Computed values

crystal & symmetry & method & remark & result & observed \\
\hline
La6NiAu2 & P21/c & r²SCAN & - & nearest neighbours (La–Ni) 2.70 Å; nearest neighbours (La–Au) 3.07 Å & - \\
chalcopyrite MgSnAs2 & I-42d & r²SCAN+rVV10 & - & gap slope with pressure 87.0 meV/GPa; theoretical gap slope with log volume -4.79 eV; theoretical least direct gap slope with log volume -4.79 eV; hydrostatic bulk modulus 55.1 GPa & - \\
K4IBr2Cl & Imma & r²SCAN+rVV10 shifted to the HSE06 gap & - & refractive index at 589 nm (along a) 1.66; refractive index at 589 nm (along b) 1.66; refractive index at 589 nm (along c) 1.65 & - \\
iron silicide (FeSi) & P2$_1$/c & r²SCAN & metallic, and in good metals electrons carry most of the heat & bulk over shear modulus 1.61; longitudinal sound speed 7.42 km/s; transverse sound speed 4.33 km/s; mean sound speed 4.80 km/s; Debye temperature 643 K; minimum lattice thermal conductivity 1.8 W/(m K) & FeSi (P213): Debye temperature 515 K (calorimetric) \\
Sr$_2$Mg$_4$AlSn$_3$ intermetallic & P-4m2 & r²SCAN & - & mean interband ε2 from 800 to 2500 nm 10 & - \\
CaCePt$_4$ intermetallic & F-43m & r²SCAN & - & formation energy -1.09 eV per atom & - \\
Hf2InN & R3m & r²SCAN & - & mean Bader charge (Hf) 1.42 e; mean Bader charge (In) -0.85 e; mean Bader charge (N) -1.99 e & - \\
CuZn$_2$Ga intermetallic & P4/mmm & r²SCAN & - & plasma frequency 8.85 eV; rms Fermi velocity 12.6 ×10⁵ m/s; resistivity times mean free path 8.33 ×10⁻¹⁶ Ω m²; lowest plasma frequency 6.88 eV; highest plasma frequency 9.68 eV; resistivity times mean free path along best axis 7.03 ×10⁻¹⁶ Ω m² & - \\
CoRh$_2$Ir$_9$ intermetallic & P4/mmm & HSE & - & theoretical band gap 0.00 eV & - \\
h-YbMnO$_3$ & - & r²SCAN+U & - & electrons per atom (filled shells, O 2p) 5.0; band centre from the valence band top (filled shells, O 2p) -2.91 eV & - \\
CaHBr & Cmcm & HSE & - & theoretical least direct gap 5.40 eV; theoretical band gap with spin-orbit coupling 5.38 eV & - \\
Mg$_4$HfPd$_{15}$ intermetallic & P4/mmm & r²SCAN & - & resistivity times mean free path along worst axis 16.6 ×10⁻¹⁶ Ω m² & - \\